Simulation summary

In5ScN6 [Pmm2], on the lattice of In5AlN6 by PBE -> mean distance to the nearest neighbour 2.124 Å, mean distance from the Sc site to its 4 nearest neighbours 2.080 Å
NaInO [F-43m, #216], cell parameters taken from NaLiO by PBE -> mean distance to the nearest neighbour 2.255 Å, mean distance from the In site to its 4 nearest neighbours 2.255 Å
AuAgSn3 [C2, #5], shear strain of +3.6% between the [001] and [010] directions by PBEsol -> mean distance to the nearest neighbour 2.763 Å, shortest distance from Ag to its first shell of neighbours 2.771 Å, longest distance from Ag to its first shell of neighbours 3.126 Å
HfV3Si4 [Pm], on the lattice of HfTi3Si4 by PBE -> mean distance to the nearest neighbour 2.519 Å, mean distance from the V site to its 7 nearest neighbours 2.642 Å
GeSb2Se4, nanosheet, uniaxially strained in-plane by +2%, normal to a shortest lattice vector, remaining dimensions unchanged by rev-vdW-DF2 -> mean distance to the nearest neighbour 2.785 Å, height between the outermost atoms 10.42 Å, shortest distance from Sb to its first shell of neighbours 2.795 Å, longest distance from Sb to its first shell of neighbours 3.009 Å
ordered InP0.8Sb0.2 [R3m, #160], +2% equibiaxial strain in (11-20), other strain components zero by PBEsol -> mean distance to the nearest neighbour 2.603 Å, shortest distance from Sb to its first shell of neighbours 2.752 Å, longest distance from Sb to its first shell of neighbours 2.871 Å
W3MoTe8 [Pm], +2.25% shear strain between [001] and [100] by PBE+D3(BJ) -> mean distance to the nearest neighbour 2.737 Å, shortest distance from Te to its first shell of neighbours 2.704 Å, longest distance from Te to its first shell of neighbours 2.810 Å
molybdenum trisulfide, nanosheet, biaxial strain ε∥ = +1% by PBEsol -> mean distance to the nearest neighbour 2.191 Å, height between the outermost atoms 6.101 Å, shortest distance from S to its first shell of neighbours 2.096 Å, longest distance from S to its first shell of neighbours 2.467 Å
rubidium magnesium fluoride [Pm-3m, #221], cell parameters taken from KMgF3 by r²SCAN -> mean distance to the nearest neighbour 2.150 Å, mean distance from the Rb site to its 12 nearest neighbours 2.808 Å
In2Ga6Se5S3 [P3m1, #156], +1.6% strain along the [11-20] axis, no transverse cell relaxation by PBE+D3(BJ) -> mean distance to the nearest neighbour 2.474 Å, shortest distance from S to its first shell of neighbours 2.398 Å, longest distance from S to its first shell of neighbours 2.517 Å
Sr3MgNb2O9 [P-3m1], +1% uniaxial strain along [11-20], other dimensions held by PBE -> mean distance to the nearest neighbour 2.145 Å, shortest distance from Sr to its first shell of neighbours 2.820 Å, longest distance from Sr to its first shell of neighbours 2.913 Å
YAl3N4 [C2/m, #12], cell parameters taken from YSc3N4 by PBE -> mean distance to the nearest neighbour 1.992 Å, mean distance from the Al site to its 6 nearest neighbours 2.269 Å